Computed values

## NbSeSH (R3m), -1.5% uniaxial strain along [11-20]
HSE06+D3 results
average lateral strain: 0.299 %

## cubic Cd<sub>3</sub>SbI<sub>3</sub> (Pm-3m)
optB88-vdW results
B<sub>0</sub>: 37 GPa

## tetragonal Re<sub>4</sub>CrSi<sub>3</sub> (I4/mcm)
SevenNet-0 (machine-learned potential) results
frequency of the lowest Γ-point optical mode (negative values denote imaginary frequencies): -47.39 cm^-1

## orthorhombic Ti<sub>2</sub>BiSb<sub>3</sub> (Fmm2), +0.5% biaxial strain parallel to (001)
PET-OMAD-S (machine-learned potential) results
strain energy: 0.585 meV atom⁻¹
average in-plane stress (tensile positive): 0.886 GPa

## tetragonal GaCu<sub>2</sub>Ag (P4/mmm), lattice fixed to that of AuCu<sub>2</sub>Ag
HSE06 results
Debye temperature Θ<sub>D</sub> from the average sound velocity: 226.4 K

## orthorhombic Ca<sub>2</sub>Bi<sub>2</sub>S<sub>7</sub> (Imma)
r²SCAN results
formation energy: -0.79 eV atom⁻¹

## tetragonal Ba<sub>2</sub>MgAg<sub>3</sub>Sn<sub>4</sub> (P-4m2)
WC results
remark: doubtful: it includes the strain energy of another functional's geometry
formation energy: -0.46 eV atom⁻¹

## rhombohedral Sr<sub>2</sub>CoGe (R3m), uniaxial strain ∥ [0001]: -1%
SG4 results
DOS within ~0.2 eV of E<sub>F</sub>: 1.041 states/eV per atom
strain energy: 0.427 meV atom⁻¹
uniaxial normal stress (compression negative): -0.373 GPa

## orthorhombic Mg<sub>2</sub>HgS<sub>2</sub>Te (Cmc2<sub>1</sub>)
PBEsol results
directionally averaged hole effective mass (harmonic mean): 0.410 m0

## tetragonal ordered Mg<sub>0.4</sub>Cd<sub>0.2</sub>Zn<sub>0.4</sub>Se (I-4m2)
optB88-vdW results
remark: doubtful: it includes the strain energy of another functional's geometry
formation energy: -0.95 eV atom⁻¹

## rhombohedral TaNbCN (R-3m), +3.6% [0001] uniaxial strain, lateral dimensions fixed
PBEsol results
DOS within ~0.2 eV of E<sub>F</sub>: 0.298 states/eV per atom
strain energy: 21.07 meV atom⁻¹
uniaxial normal stress (compression negative): 17.17 GPa

## tetragonal CClN (I4mm)
r²SCAN results
remark: doubtful
electron band mass: 1.29 m0

## orthorhombic W<sub>3</sub>Co<sub>3</sub>Pt<sub>2</sub> (Pmm2)
HSE06 results
magnetization M: 0.79 μB/atom

## tetragonal GdHgAsO (P4/nmm)
HSE06 results
largest on-site spin moment: 6.851 μ_B

## rhombohedral Y<sub>2</sub>NiZnO<sub>6</sub> (R-3)
PBEsol results
formation energy: -2.36 eV atom⁻¹

## tetragonal CoFeAl (I4mm)
PBEsol results
D<sub>calc</sub>: 6.889 g/cc
average nearest-neighbor distance ⟨d<sub>NN</sub>⟩: 2.419 Å
a-axis length: 2.793 Å
c lattice constant: 8.758 Å
⟨d⟩ from the Co site to its 12 NNs: 2.552 Å